Calculations on [Sr(C2H5O7P2)(H2O)7]- (solvent: water) (dodecahedral, singlet, ligand bound by 1 phosphoryl O, protonated at alcohol O and phosphoryl O; ligand, in any protonation state: 1-hydroxyethane-1,1-diphosphonate) with B3LYP-D4/C-PCM with no outer waters yield a bond length from Sr to the phosphoryl O of the ligand of 2.517 Å, a shortest Sr–O(water) distance of 2.604 Å and a longest Sr–OH2 bond length of 2.847 Å.